First-principles data

We ran DFT-r2SCAN on the (101) surface of Au4Cu [I4/mmm] (11.3 Å film) and found that its E_surf is 1.18 J m-2. Experiment gives Cu0.2Au0.8 (alloy) a mean surface energy of 1.14 J/m² (1123 K).

When the (101) surface plane of tetragonal IrRu₂Si₃ [P4/mmm] (11.2 Å thick) is calculated with optB86b-vdW (remark: doubtful: it includes the strain energy of another functional's geometry), the E_surf is 1.95 J m-2.

We ran DFT-PBEsol on the (11-20) surface plane of rhombohedral CGe₂Si₇ [R3m] (5.6 Å thick) and found that its E_surf is 1.02 J m-2.

When the (001) surface of Mg5In2Sn2 [C2/m] (6.2 Å film) is calculated with r²SCAN+SOC (remark: doubtful: it includes the strain energy of another functional's geometry), the E_surf is 0.61 J m-2.

We ran DFT-PBEsol on the (10-10) surface plane of trigonal HgS₂Sn [P-3m1] (12.6 Å thick) and found that its E_surf is 0.26 J m-2.

We ran MACE-MPA-0 (machine-learned potential) on the (101) surface of PdIn4 [P4/nbm] (6.4 Å film) and found that its E_surf is 0.53 J m-2.

When the (100) surface plane of orthorhombic BiCa₂CdSb [Cmc2₁] (4.7 Å thick) is calculated with DFT-HSE06 (remark: doubtful: it includes the strain energy of another functional's geometry), the E_surf is 0.69 J m-2.

We ran MACE-MPA-0 (machine-learned potential) on the (001) surface plane of orthorhombic AlAu₅Pd₆ [Immm] (12.4 Å thick) and found that its E_surf is 1.07 J m-2.

We ran DFT-r2SCAN on the (10-10) surface of MgY3N [R-3c] (7.9 Å film) and found that its E_surf is 1.27 J m-2.

When the (010) surface plane of orthorhombic Cs₂LiSb [Cmcm] (13.1 Å thick) is calculated with rev-vdW-DF2 (remark: doubtful: it includes the strain energy of another functional's geometry), the E_surf is 0.49 J m-2.

We ran DFT-PBEsol on the (100) surface plane of tetragonal Mo₄Sc₃ [I4/mmm] (6.3 Å thick) and found that its E_surf is 2.34 J m-2.

When the (11-20) surface plane of trigonal ordered ZrSb₀.₅As₀.₂₅P₀.₂₅ [P-3m1] (5.7 Å thick) is calculated with vdW-DF-C09 (remark: doubtful: it includes the strain energy of another functional's geometry), the E_surf is 1.84 J m-2.